DFT results

Mg2IrZn2 (C2/c); DFT-HSE06; theoretical band gap 0.0 eV